Computed values

formula, space group, method, result
BaOsO4Br, C2/m, r2SCAN+rVV10, nearest neighbours (Os–O) 1.72 Å; nearest neighbours (Ba–O) 2.64 Å; nearest neighbours (Os–Br) 3.07 Å
CaCu₆Sn₆, #71, r2SCAN, formation energy -0.03 eV per atom
ZrTeS, Pm, r2SCAN+rVV10, mean interband ε2 from 800 to 2500 nm 8.6
Ir2ZnIn2, C2/c, r2SCAN, volume 18.0 Å³ per atom